- Ga₄Y₅ [#12]: HSE06 hybrid DFT enthalpy of formation -0.7 eV/atom
- ordered In₀.₆Ga₀.₄P [#119]: PET-OMAD-S (machine-learned potential) enthalpy of formation -0.3 eV/atom
- Ca₃N₄O₈Ta₄Zn [#111]: MACE-MPA-0+D3(BJ) (machine-learned potential) enthalpy of formation -2.3 eV/atom
- ordered Nb₃Te₀.₅S₀.₅ [#200]: vdW-DF3-opt2 enthalpy of formation -0.2 eV/atom
- SrMgGe3 [Cmcm]: r2SCAN+rVV10 (remark: doubtful: it includes the strain energy of another functional's geometry) enthalpy of formation -0.4 eV/atom
- GaInPt₄Sn₆Sr₄ [#1]: PET-MAD-S 1.6 (machine-learned potential) enthalpy of formation -0.8 eV/atom
- C₃Nb₂Zr [#71]: r2SCAN meta-GGA enthalpy of formation -0.8 eV/atom
- Hg2Mo2Ni3Ir [I4mm]: optB88-vdW (remark: doubtful: it includes the strain energy of another functional's geometry) enthalpy of formation 0.1 eV/atom
- GaNO₂Zn₂ [#36]: DFT (PBEsol) enthalpy of formation -1.2 eV/atom
- N₈Ti₃VZr₂ [#8]: HSE06 hybrid DFT enthalpy of formation -1.5 eV/atom
- Br₂Na₄O [#139]: rSCAN (remark: doubtful: it includes the strain energy of another functional's geometry) enthalpy of formation -1.7 eV/atom
- CsFSrTe [#129]: HSE06 hybrid DFT enthalpy of formation -2.1 eV/atom
- GaP [#136]: DFT-LDA (remark: doubtful: it includes the strain energy of another functional's geometry) enthalpy of formation -0.3 eV/atom [measured: GaP (F-43m): formation enthalpy -101 kJ/mol]
- Mg3CdHf4Pt6 [Pm]: PET-MAD-S 1.6 (machine-learned potential) enthalpy of formation -0.9 eV/atom
- PdSSn [#29]: DFT-LDA (remark: doubtful: it includes the strain energy of another functional's geometry) enthalpy of formation -0.6 eV/atom
- Ag5PdAl [P1]: DFT (PBEsol) enthalpy of formation -0.1 eV/atom
- Cs₃Li₂RbSb₂ [#6]: DFT-LDA (remark: doubtful: it includes the strain energy of another functional's geometry) enthalpy of formation -0.5 eV/atom
- AgCuF₆ [#148]: SevenNet-0+D3(BJ) (machine-learned potential) enthalpy of formation -1.1 eV/atom
- La₂NiPdPt₈ [#187]: PET-OMat-S (machine-learned potential) enthalpy of formation -0.7 eV/atom
- IrPt₂ [#164]: DFT (PBEsol) enthalpy of formation 0.1 eV/atom
- Au₂In₃Sb [#115]: r2SCAN+SOC enthalpy of formation -0.2 eV/atom
- AuLa₂MnN [#123]: optB88-vdW (remark: doubtful: it includes the strain energy of another functional's geometry) enthalpy of formation -0.9 eV/atom
- B₄S₄Se₃Te [#1]: rVV10 enthalpy of formation -0.2 eV/atom
- SnZr₃ [#221]: r2SCAN+SOC (remark: doubtful: it includes the strain energy of another functional's geometry) enthalpy of formation -0.4 eV/atom